Simulation summary

Crystal  System  Theory  Remark  Result
bare W(110)  reaction Mo(NMe2)4 → Mo(NMe2)3* + NMe2* (Mo(NMe2)4 = tetrakis(dimethylamido)molybdenum) at a full inhibitor layer of acetic acid (bound by AcOH → C2H3O2* + ½ H2; 7.4 per nm²), 1.48 nm² cell, gas at 10 Pa  transition-state theory on r2SCAN+rVV10  not checked against measurements; from a constrained structure, not a true saddle; the final products' energy is unknown; the inhibitors move aside, over an unknown barrier; with estimated vibrations  log10 of the net rate per site in s⁻¹ at 150 °C, ignoring competing reactions -92.0; log10 of the net rate per site in s⁻¹ at 250 °C, ignoring competing reactions -75.6; log10 of the net rate per site in s⁻¹ at 350 °C, ignoring competing reactions -64.4
clean (110) facet of Mo  reaction [C4H9O3P]H* + MoOCl4 → [C4H9O3P]MoOCl3* + HCl at a full inhibitor layer of butylphosphonic acid (bound by BuPO3H2 → PC4H10O3* + ½ H2; 5.9 per nm²), less one molecule per cell,, in-plane cell area 1.54 nm², pressure of the gas 10 Pa  transition-state theory on rev-vdW-DF2//r2SCAN+rVV10  not checked against measurements; each molecule is taken to wait as the bound ion; from a constrained structure, not a true saddle; its electronic state is in doubt; the adsorbed precursor is ionized, so this holds only at about one per cell; the final products' energy is unknown; the reference layer relaxed to a lower form; with estimated vibrations  log10 of the net rate per site in s⁻¹ at 250 °C, ignoring competing reactions -21.0; log10 of the net rate per site in s⁻¹ at 400 °C, ignoring competing reactions -13.6; log10 of the net rate per site in s⁻¹ at 550 °C, ignoring competing reactions -9.2
amorphous SiO₂ surface bearing 4.1 OH groups per nm²  reaction O-H* + Si2Cl6 → O-Si(SiCl3)Cl2* + HCl at a full inhibitor layer of (dimethylamino)trimethylsilane (bound by SiMe3(NMe2) + H* → SiC3H9* + C2H7N; 2.8 per nm²), in-plane cell area 1.45 nm², pressure of the gas 10 Pa  transition-state theory on optB88-vdW//r2SCAN+rVV10  not checked against measurements; one patch of a glass that a learned potential made; the slab has a lower form; with estimated vibrations  log10 of the net rate per site in s⁻¹ at 250 °C, ignoring competing reactions -19.5; log10 of the net rate per site in s⁻¹ at 400 °C, ignoring competing reactions -15.5; log10 of the net rate per site in s⁻¹ at 550 °C, ignoring competing reactions -12.9
clean (0001) facet of Ru  reaction Hf(OtBu)4 → Hf(OtBu)3* + OtBu* (Hf(OtBu)4 = tetrakis(tert-butoxo)hafnium) at a full inhibitor layer of trimethoxy(propyl)silane (bound by Si(nPr)(OMe)3 → SiC6H15O3* + ½ H2; 1.9 per nm²), in-plane cell area 1.57 nm², pressure of the gas 10 Pa  transition-state theory on optB88-vdW//r2SCAN+rVV10  not checked against measurements; from a constrained structure, not a true saddle; the final products' energy is unknown; the inhibitors move aside, over an unknown barrier; with estimated vibrations  log10 of the net rate per site in s⁻¹ at 150 °C, ignoring competing reactions -38.8; log10 of the net rate per site in s⁻¹ at 250 °C, ignoring competing reactions -32.4; log10 of the net rate per site in s⁻¹ at 350 °C, ignoring competing reactions -28.0
amorphous HfO₂ surface bearing 6.7 OH groups per nm²  reaction [C2H2N3]* + Hf(NMe2)4 → NMe2* + [C2H2N3]Hf(NMe2)3* (Hf(NMe2)4 = tetrakis(dimethylamido)hafnium) at a full inhibitor layer of 1,2,4-triazole (bound by triazole + OH* → C2H2N3* + H2O; 4.2 per nm²), in-plane cell area 1.19 nm², pressure of the gas 10 Pa  transition-state theory on r2SCAN+rVV10  not checked against measurements; an unconfirmed saddle; one patch of a glass that a learned potential made; the product can fall back, so it assumes a further step that takes 1 s; with estimated vibrations  log10 of the net rate per site in s⁻¹ at 150 °C, ignoring competing reactions -9.8; log10 of the net rate per site in s⁻¹ at 250 °C, ignoring competing reactions -11.9; log10 of the net rate per site in s⁻¹ at 350 °C, ignoring competing reactions -13.3
amorphous TiO₂ surface bearing 4.1 OH groups per nm²  reaction AcOH → OAc* + H* (by O-H scission; AcOH = acetic acid), in-plane cell area 1.46 nm², pressure of the gas 10 Pa  transition-state theory on r2SCAN+rVV10  this method missed its lab check on sticking probabilities; one patch of a glass that a learned potential made; the product can fall back, so it assumes a further step that takes 1 s; with estimated vibrations  log10 of the net rate per site in s⁻¹ at 150 °C, ignoring competing reactions -0.7; log10 of the net rate per site in s⁻¹ at 250 °C, ignoring competing reactions -2.2; log10 of the net rate per site in s⁻¹ at 350 °C, ignoring competing reactions -4.2; log10 of the net rate per site in s⁻¹ at 450 °C, ignoring competing reactions -5.6
TiN(100) (clean surface)  reaction [C2H3O2]* + Ru(EtCp)(dmpd) → dmpd* + [C2H3O2]Ru(EtCp)* (Ru(EtCp)(dmpd) = (2,4-dimethylpentadienyl)(ethylcyclopentadienyl)ruthenium) at a full inhibitor layer of acetic acid (bound by AcOH → C2H3O2* + ½ H2; 5.6 per nm²), less one molecule per cell,, in-plane cell area 1.78 nm², pressure of the gas 10 Pa  transition-state theory on rev-vdW-DF2//r2SCAN+rVV10  not checked against measurements; from a constrained structure, not a true saddle; the final products' energy is unknown; with estimated vibrations  log10 of the net rate per site in s⁻¹ at 150 °C, ignoring competing reactions -44.4; log10 of the net rate per site in s⁻¹ at 250 °C, ignoring competing reactions -36.2; log10 of the net rate per site in s⁻¹ at 350 °C, ignoring competing reactions -30.6
amorphous Si₃N₄ with surface densities of 4.3 NH₂ and 4.3 NH per nm²  reaction N-H* + MoCl5 → N-MoCl4* + HCl at a full inhibitor layer of acetic acid (bound by AcOH + NH2* → C2H3O2* + NH3; 4.3 per nm²), less one molecule per cell,, in-plane cell area 1.16 nm², pressure of the gas 10 Pa  transition-state theory on rev-vdW-DF2//r2SCAN+rVV10  not checked against measurements; a higher saddle may lie on the way; from a constrained structure, not a true saddle; its edge-sharing tetrahedra may be unusually reactive; one patch of a glass that a learned potential made; the by-product is still bonded; the slab has a lower form; with estimated vibrations  log10 of the net rate per site in s⁻¹ at 250 °C, ignoring competing reactions 3.4; log10 of the net rate per site in s⁻¹ at 400 °C, ignoring competing reactions 2.3; log10 of the net rate per site in s⁻¹ at 550 °C, ignoring competing reactions 1.5
(2×1)-reconstructed Si₀.₅Ge₀.₅(100) with each dimer atom capped by one H  reaction Si-H* + SiMe3(NMe2) → Si-NMe2* + SiHMe3 (SiMe3(NMe2) = (dimethylamino)trimethylsilane), in-plane cell area 1.22 nm², pressure of the gas 10 Pa  transition-state theory on HSE06-D3(BJ)//r2SCAN+rVV10  r2SCAN+rVV10 missed its lab check on sticking probabilities; one random arrangement of the alloy; with estimated vibrations  log10 of the net rate per site in s⁻¹ at 150 °C, ignoring competing reactions -11.8; log10 of the net rate per site in s⁻¹ at 250 °C, ignoring competing reactions -9.9; log10 of the net rate per site in s⁻¹ at 350 °C, ignoring competing reactions -8.6; log10 of the net rate per site in s⁻¹ at 450 °C, ignoring competing reactions -7.6
amorphous InGaZnO₄ surface bearing 6.9 OH groups per nm²  reaction [C4H9S]* + Ru(tmm)(CO)3 → [C4H9S]Ru(tmm)(CO)2* + CO (Ru(tmm)(CO)3 = tricarbonyl(trimethylenemethane)ruthenium) at a full inhibitor layer of butanethiol (bound by BuSH + OH* → C4H9S* + H2O; 5.2 per nm²), less one molecule per cell,, in-plane cell area 1.16 nm², pressure of the gas 10 Pa  transition-state theory on rev-vdW-DF2//r2SCAN+rVV10  not checked against measurements; an unconfirmed saddle; one patch of a glass that a learned potential made; the separated products may be too high; the slab has a lower form; with estimated vibrations  log10 of the net rate per site in s⁻¹ at 150 °C, ignoring competing reactions -24.3; log10 of the net rate per site in s⁻¹ at 250 °C, ignoring competing reactions -19.8; log10 of the net rate per site in s⁻¹ at 350 °C, ignoring competing reactions -16.7
AlN(0001) fully covered by NH₂ and NH₃ in a 3:1 ratio, one per top Al site  reaction N-H* + Ru(EtCp)(dmpd) → N-Ru(dmpd)* + EtCpH (Ru(EtCp)(dmpd) = (2,4-dimethylpentadienyl)(ethylcyclopentadienyl)ruthenium), in-plane cell area 1.00 nm², pressure of the gas 10 Pa  transition-state theory on ωB97M-V//r2SCAN+rVV10  r2SCAN+rVV10 missed its lab check on sticking probabilities; an upper limit; crowded by its periodic images; the polar slab has an unscreened field; with estimated vibrations  log10 of the net rate per site in s⁻¹ at 150 °C, ignoring competing reactions -34.4; log10 of the net rate per site in s⁻¹ at 250 °C, ignoring competing reactions -28.1; log10 of the net rate per site in s⁻¹ at 350 °C, ignoring competing reactions -23.7; log10 of the net rate per site in s⁻¹ at 450 °C, ignoring competing reactions -20.6
clean (111) facet of Cu  reaction Et2S → C2H5S* + C2H5* (Et2S = diethyl sulfide), in-plane cell area 0.88 nm², pressure of the gas 10 Pa  transition-state theory on optB88-vdW//r2SCAN+rVV10  r2SCAN+rVV10 missed its lab check on sticking probabilities; a structure isn't fully relaxed; the product can fall back, so it assumes a further step that takes 1 s; with estimated vibrations  log10 of the net rate per site in s⁻¹ at 150 °C, ignoring competing reactions -4.6; log10 of the net rate per site in s⁻¹ at 250 °C, ignoring competing reactions -5.6; log10 of the net rate per site in s⁻¹ at 350 °C, ignoring competing reactions -6.8; log10 of the net rate per site in s⁻¹ at 450 °C, ignoring competing reactions -7.6